Computed values

* trigonal Al2AgAu2Ca (P-3m1), (11-20) surface, 6.6 Å film: PBEsol electronic density of states near the Fermi level (within about 0.2 eV) 0.528 states/eV per atom
* orthorhombic Rh5Ge3 (Pbam), (100) surface, 5.4 Å film: r2SCAN electronic density of states near the Fermi level (within about 0.2 eV) 0.828 states/eV per atom
* Hf2VN3 (P-3m1), (10-10) surface, 10.8 Å film: HSE06 (remark: doubtful) electronic density of states near the Fermi level (within about 0.2 eV) 0.260 states/eV per atom
* V4AuAlC2 (P-6m2), (11-20) surface, 7.2 Å film: r2SCAN electronic density of states near the Fermi level (within about 0.2 eV) 0.742 states/eV per atom
* tetragonal Ag4HfMg5 (P4/mmm), (110) surface, 4.5 Å film: PBEsol (remark: doubtful) electronic density of states near the Fermi level (within about 0.2 eV) 0.672 states/eV per atom
* ScAuAgGa (F-43m), (110) surface, 6.9 Å film: vdW-DF (remark: doubtful: the cells may differ in a second way, such as a distortion that only some of them made, so their differences needn't come from the stated change) electronic density of states near the Fermi level (within about 0.2 eV) 0.677 states/eV per atom
* monoclinic ordered PtSe1.5Te0.5 (P2_1/m), two-dimensional structure, 3 layers: MS-B86bl electronic density of states near the Fermi level (within about 0.2 eV) 0.243 states/eV per atom
* tetragonal Al4V5 (I4/mmm), (110) surface, 6.1 Å film: PBEsol electronic density of states near the Fermi level (within about 0.2 eV) 0.732 states/eV per atom